{"compound": "LiNbO3-type zinc metastannate", "system": "(11-20) surface plane, 10.7 Å thin film", "method": "DFT-PBE", "computed bandgap energy [eV]": 0.85, "lab value": "bulk ZnSnO3 (R3c): band gap = 3.4 eV"}
{"compound": "orthorhombic F4FeNi", "space_group": "Cmmm, orthorhombic", "system": "neutral missing F atom (V_F) (next to 1 Fe and 2 Ni), 24-atom supercell", "method": "AM05", "remark": "doubtful: the moment doesn't fit the electron count, so bands are partly filled on this k-mesh", "total spin moment per cell [Bohr magnetons]": 10.15, "highest spin moment of any atom [Bohr magnetons]": 3.689}
{"compound": "orthorhombic Sb2Se3", "space_group": "Pnma", "system": "sheet, 1 layer", "method": "HSE06@PBE", "computed bandgap energy [eV]": 1.38, "lab value": "bulk Sb2Se3 (Pnma): band gap = 1.2 eV (300 K)"}
{"compound": "cobalt", "system": "slab model of the (10-10) surface, roughly 11 Å in thickness, outermost Co sites occupied by Fe", "method": "DFT-PBE", "density of states N(E) averaged over approximately EF ± 0.2 eV [states/eV per atom]": 1.007, "spin polarization near the Fermi level [%]": -70.33, "highest spin moment of any atom [Bohr magnetons]": 2.790}